monoclinic NiRh3Se8 in C2/m
functional: r2SCAN+rVV10
mean Bader basin volume V_Bader of Ni: 10.6 Å³
mean Bader basin volume V_Bader of Rh: 15.3 Å³
mean Bader basin volume V_Bader of Se: 21.5 Å³

orthorhombic Ti2Rh3Ir3 in Pmmm
functional: r²SCAN
mean Bader basin volume V_Bader of Ti: 8.6 Å³
mean Bader basin volume V_Bader of Rh: 14.9 Å³
mean Bader basin volume V_Bader of Ir: 17.0 Å³

monoclinic Tl3USn2S6 in C2/m
functional: r2SCAN+rVV10
mean Bader basin volume V_Bader of Tl: 30.0 Å³
mean Bader basin volume V_Bader of U: 18.7 Å³
mean Bader basin volume V_Bader of Sn: 22.2 Å³
mean Bader basin volume V_Bader of S: 27.5 Å³

K2TeClF5 in P21/c
functional: r²SCAN
mean Bader basin volume V_Bader of K: 20.2 Å³
mean Bader basin volume V_Bader of Te: 16.8 Å³
mean Bader basin volume V_Bader of Cl: 37.4 Å³
mean Bader basin volume V_Bader of F: 15.9 Å³

PuI2Cl in Immm
functional: r2SCAN+rVV10
mean Bader basin volume V_Bader of Pu: 22.0 Å³
mean Bader basin volume V_Bader of I: 51.2 Å³
mean Bader basin volume V_Bader of Cl: 35.6 Å³

cubic NbMnRuSi in F-43m
functional: r²SCAN
mean Bader basin volume V_Bader of Nb: 12.1 Å³
mean Bader basin volume V_Bader of Mn: 11.5 Å³
mean Bader basin volume V_Bader of Ru: 16.5 Å³
mean Bader basin volume V_Bader of Si: 13.1 Å³

orthorhombic La4SnSe2S in Imma
functional: r2SCAN+rVV10
mean Bader basin volume V_Bader of La: 23.9 Å³
mean Bader basin volume V_Bader of Sn: 41.1 Å³
mean Bader basin volume V_Bader of Se: 33.9 Å³
mean Bader basin volume V_Bader of S: 30.6 Å³

monoclinic YbIrF7 in P2_1
functional: r²SCAN
mean Bader basin volume V_Bader of Yb: 11.8 Å³
mean Bader basin volume V_Bader of Ir: 12.1 Å³
mean Bader basin volume V_Bader of F: 14.0 Å³

Ba2Ca2BiAsO in I4mm
functional: r2SCAN+rVV10
mean Bader basin volume V_Bader of Ba: 29.9 Å³
mean Bader basin volume V_Bader of Ca: 13.9 Å³
mean Bader basin volume V_Bader of Bi: 52.3 Å³
mean Bader basin volume V_Bader of As: 45.0 Å³
mean Bader basin volume V_Bader of O: 17.0 Å³

C12H17NO5S in P-1
functional: r2SCAN+rVV10
mean Bader basin volume V_Bader of C: 9.1 Å³
mean Bader basin volume V_Bader of H: 5.7 Å³
mean Bader basin volume V_Bader of O: 16.8 Å³
mean Bader basin volume V_Bader of N: 13.7 Å³
mean Bader basin volume V_Bader of S: 6.9 Å³

K4V2O5Se2 in C2/m
functional: r²SCAN
mean Bader basin volume V_Bader of K: 21.2 Å³
mean Bader basin volume V_Bader of V: 8.6 Å³
mean Bader basin volume V_Bader of O: 19.6 Å³
mean Bader basin volume V_Bader of Se: 41.9 Å³

triclinic C11H11BrS3Si in P-1
functional: r2SCAN+rVV10
mean Bader basin volume V_Bader of Si: 4.5 Å³
mean Bader basin volume V_Bader of C: 12.0 Å³
mean Bader basin volume V_Bader of H: 7.0 Å³
mean Bader basin volume V_Bader of S: 25.7 Å³
mean Bader basin volume V_Bader of Br: 34.7 Å³

monoclinic Pd5Te8Se2 in Cm
functional: r2SCAN+rVV10
mean Bader basin volume V_Bader of Pd: 17.8 Å³
mean Bader basin volume V_Bader of Te: 27.0 Å³
mean Bader basin volume V_Bader of Se: 23.8 Å³

monoclinic C8H12Br4CuN6 in P2_1/c
functional: r2SCAN+rVV10
mean Bader basin volume V_Bader of Cu: 12.2 Å³
mean Bader basin volume V_Bader of C: 8.5 Å³
mean Bader basin volume V_Bader of N: 14.1 Å³
mean Bader basin volume V_Bader of H: 4.2 Å³
mean Bader basin volume V_Bader of Br: 35.3 Å³

YbBiBr6 in R3
functional: r2SCAN+rVV10
mean Bader basin volume V_Bader of Yb: 14.7 Å³
mean Bader basin volume V_Bader of Bi: 21.8 Å³
mean Bader basin volume V_Bader of Br: 38.6 Å³

monoclinic Ag2NbF8 in C2/m
functional: r2SCAN+rVV10
mean Bader basin volume V_Bader of Ag: 16.9 Å³
mean Bader basin volume V_Bader of Nb: 8.4 Å³
mean Bader basin volume V_Bader of F: 14.3 Å³

cubic Dy3Au3Sb4 in I-43d
functional: r²SCAN
mean Bader basin volume V_Bader of Dy: 17.3 Å³
mean Bader basin volume V_Bader of Au: 24.8 Å³
mean Bader basin volume V_Bader of Sb: 28.7 Å³

tetragonal Mn(AsF6)2 in I-42d
functional: r2SCAN+U
mean Bader basin volume V_Bader of Mn: 9.7 Å³
mean Bader basin volume V_Bader of As: 5.1 Å³
mean Bader basin volume V_Bader of F: 14.4 Å³

orthorhombic Ni2RhIr in Pmm2
functional: r²SCAN
mean Bader basin volume V_Bader of Ni: 10.4 Å³
mean Bader basin volume V_Bader of Rh: 13.6 Å³
mean Bader basin volume V_Bader of Ir: 15.3 Å³

orthorhombic La2CuAs3O in Pnma
functional: r²SCAN
mean Bader basin volume V_Bader of La: 21.0 Å³
mean Bader basin volume V_Bader of Cu: 13.4 Å³
mean Bader basin volume V_Bader of As: 26.2 Å³
mean Bader basin volume V_Bader of O: 15.0 Å³

Sr3AsBrCl2 in P4/mmm
functional: r2SCAN+rVV10
mean Bader basin volume V_Bader of Sr: 19.8 Å³
mean Bader basin volume V_Bader of As: 46.0 Å³
mean Bader basin volume V_Bader of Br: 42.6 Å³
mean Bader basin volume V_Bader of Cl: 37.8 Å³

La3SbSe2 in P-3m1
functional: r2SCAN+rVV10
mean Bader basin volume V_Bader of La: 23.9 Å³
mean Bader basin volume V_Bader of Sb: 42.1 Å³
mean Bader basin volume V_Bader of Se: 33.9 Å³

orthorhombic TaRuRhIr in Pmmm
functional: r²SCAN
mean Bader basin volume V_Bader of Ta: 11.8 Å³
mean Bader basin volume V_Bader of Ru: 14.6 Å³
mean Bader basin volume V_Bader of Rh: 14.8 Å³
mean Bader basin volume V_Bader of Ir: 17.1 Å³

trigonal Ca3LaPt8 in P3m1
functional: r²SCAN
mean Bader basin volume V_Bader of Ca: 12.8 Å³
mean Bader basin volume V_Bader of La: 19.8 Å³
mean Bader basin volume V_Bader of Pt: 21.4 Å³